Q: What does HSE06 (partly with r²SCAN force constants) + T-matrix and Boltzmann transport give for hydrogen at an interstitial site (Hᵢ) in wurtzite gallium nitride (charge +1, no free-carrier scattering, 1e20 defects/cm³, 300 K, relaxation-time approximation) (remark: the same calculation in r2SCAN missed its lab check on dopants that give free carriers; the defect's scattering is probably a little low; rough, as an atom is too loosely held to be harmonic)?
A: The phonon frequency (below which 50% of the heat is carried) is 2.7 THz and the phonon mean free path (below which 50% of the heat is carried) is 280 nm.